{"compound": "ordered Ge0.1875Si0.8125", "space_group": "Cm, monoclinic", "system": "+1% uniaxial deformation along [100]", "method": "GFN1-xTB (tight binding)", "harmonic average of the effective mass of holes over crystal directions [m0]": 0.257, "ΔE vs. the undeformed cell [meV/atom]": 0.918, "tension-positive uniaxial stress [GPa]": 1.316}
{"compound": "PbCaZrSnO6", "space_group": "F-43m, cubic", "method": "PBE", "cell volume per atom [Å³ per atom]": 14.1}
{"compound": "rutile tin dioxide", "system": "+1.5% uniaxial deformation along [001]", "method": "PBE", "lowest optical-branch frequency at the BZ center (negative for an imaginary mode) [cm-1]": 112.9}
{"compound": "SrMg2N2", "space_group": "P4mm, tetragonal", "system": "-1.5% uniaxial deformation along [100]", "method": "GW (G0W0@PBE)", "calculated smallest valence-to-conduction band gap at the same k-point [eV]": 2.158}